r²SCAN predicts that a B atom occupying a Si lattice site in Si2N2O in Cmc2_1, orthorhombic (charge +1, C1 symmetry) has a length of the defect's B-O bond of 1.440 Å and a net integrated spin magnetization of 2 μB.